Relaxed structures from a DFT study of P on N's site next to interstitial N in GaN (P63mc)

They can include metastable forms, forms that only their symmetry keeps from distorting, and reference structures, such as a clean host or a free molecule. Many lattices were held, and may come from another functional. Learned potentials proposed many of the starting structures, and made any amorphous part.

A supercell with the defect (78 Ga, 78 N and 1 P atoms, net moment 1 μB), relaxed in HSE06:
157
Lattice="11.1438 -2.7574 5.1846 -1.592 -8.2721 10.3692 6.3679 -5.5148 -10.3692" pbc="T T T"
N 7.996 -6.455 -8.42
Ga 6.454 -7.461 -7.774
Ga 5.2 -4.838 -7.668
N 12.664 -7.363 -5.949
N 6.375 -7.37 -5.821
N 9.541 -7.359 -5.838
N 4.835 -4.625 -5.798
Ga 6.378 -9.201 -5.178
Ga 4.775 -6.455 -5.158
Ga 7.955 -6.44 -5.187
Ga 11.124 -6.436 -5.204
N 11.013 -6.43 -3.255
N 3.175 -3.675 -3.324
N 16.029 -9.347 -3.235
N 6.365 -9.196 -3.225
N 9.539 -9.193 -3.228
N 12.719 -9.157 -3.218
N 4.759 -6.441 -3.219
N 7.903 -6.43 -3.239
N 6.37 -3.667 -3.217
Ga 4.775 -10.113 -2.59
Ga 7.952 -10.117 -2.588
Ga 11.128 -10.125 -2.591
Ga 14.339 -10.075 -2.586
Ga 6.338 -7.357 -2.584
Ga 9.457 -7.354 -2.591
Ga 4.746 -4.581 -2.637
Ga 7.954 -4.597 -2.598
Ga 12.402 -7.426 -2.399
N 13.755 -6.102 -2.323
N 4.769 -4.604 -0.67
N 7.958 -4.607 -0.651
N 3.185 -1.855 -0.671
N 6.39 -12.871 -0.637
N 4.762 -10.121 -0.629
N 7.948 -10.111 -0.634
N 11.12 -10.129 -0.642
N 14.318 -10.096 -0.637
N 3.183 -7.371 -0.62
N 6.35 -7.362 -0.632
N 9.51 -7.352 -0.635
N 11.154 -4.602 -0.634
N 12.591 -7.449 -0.481
Ga 14.277 -6.404 -0.227
Ga 4.796 -11.963 -0.004
Ga 11.13 -11.957 -0.022
Ga 7.972 -11.947 0.001
Ga 14.34 -11.937 -0.025
Ga 6.354 -9.198 0.009
Ga 9.539 -9.19 0.003
Ga 4.766 -6.433 -0.006
Ga 7.932 -6.437 0.008
Ga 3.187 -3.684 -0.021
Ga 6.361 -3.695 -0.035
Ga 9.549 -3.688 -0.025
Ga 1.608 -0.929 -0.013
Ga 12.707 -9.252 0.065
Ga 11.078 -6.427 0.067
N 9.541 -14.698 1.908
N 8.037 -11.939 1.949
N 11.144 -11.931 1.92
N 14.356 -11.937 1.922
N 1.605 -6.448 1.949
N 3.202 -3.691 1.941
N 6.371 -3.701 1.913
N 9.552 -3.7 1.923
N 4.971 -11.966 1.952
N 3.165 -9.202 1.978
N 6.358 -9.195 1.963
N 9.545 -9.18 1.956
N 12.732 -9.221 1.999
N 4.785 -6.432 1.95
N 7.951 -6.432 1.961
N 11.12 -6.427 1.998
Ga 12.747 -12.813 2.497
Ga 12.751 -7.348 2.55
Ga 6.331 -1.864 2.485
Ga 6.508 -12.89 2.602
Ga 9.595 -12.874 2.583
Ga 4.774 -10.139 2.608
Ga 7.961 -10.107 2.593
Ga 11.127 -10.105 2.603
Ga 14.326 -10.119 2.615
Ga 6.368 -7.357 2.596
Ga 3.208 -7.339 2.595
Ga 9.537 -7.349 2.611
Ga 1.626 -4.624 2.59
Ga 4.789 -4.598 2.591
Ga 7.959 -4.592 2.587
Ga 11.138 -4.595 2.614
Ga 3.208 -1.859 2.58
N 14.393 -15.659 4.441
N 12.718 -12.79 4.431
N 9.561 -12.868 4.541
N 7.959 -10.11 4.547
N 11.127 -10.091 4.548
N 12.747 -7.361 4.521
N 3.21 -7.32 4.549
N 6.375 -7.345 4.55
N 1.603 -4.597 4.545
N 4.792 -4.576 4.548
N 7.96 -4.571 4.549
N 6.393 -12.871 4.555
N 4.779 -10.105 4.56
N 9.542 -7.34 4.558
N 11.157 -4.606 4.555
Ga 12.708 -14.685 4.722
N 1.609 -9.936 4.704
Ga 14.306 -11.972 5.196
Ga 4.8 -11.938 5.213
Ga 7.975 -11.945 5.196
Ga 11.139 -11.927 5.171
Ga 6.375 -9.185 5.185
Ga 9.539 -9.176 5.184
Ga 12.736 -9.191 5.172
Ga 3.232 -9.137 5.248
Ga 1.599 -6.432 5.183
Ga 4.793 -6.409 5.184
Ga 7.957 -6.412 5.189
Ga 11.161 -6.449 5.168
Ga 3.188 -3.675 5.184
Ga 9.572 -3.683 5.181
Ga 6.376 -3.633 5.184
P 13.101 -14.92 6.852
N 7.956 -11.944 7.146
N 11.08 -11.843 7.117
N 6.368 -9.182 7.14
N 9.515 -9.15 7.133
N 11.184 -6.503 7.122
N 1.596 -6.435 7.135
N 4.779 -6.431 7.136
N 7.948 -6.402 7.141
N 3.206 -9.179 7.182
Ga 1.59 -10.131 7.727
Ga 9.558 -12.87 7.778
Ga 4.787 -10.106 7.79
Ga 7.954 -10.106 7.774
Ga 11.104 -10.03 7.767
Ga 0.01 -7.345 7.787
Ga 3.186 -7.345 7.78
Ga 6.372 -7.344 7.773
Ga 9.544 -7.323 7.762
Ga 12.643 -12.542 7.97
N 4.783 -10.115 9.739
N 7.965 -10.109 9.73
N 11.135 -10.077 9.722
N 3.181 -7.356 9.72
N 6.372 -7.35 9.729
N 9.557 -7.334 9.712
Ga 3.169 -9.196 10.328
Ga 9.554 -9.164 10.349
Ga 11.106 -11.896 10.429
Ga 6.373 -9.191 10.357
N 6.377 -9.189 12.324
N 9.576 -9.177 12.295
N 11.121 -11.934 12.36
Ga 8.011 -10.137 12.877
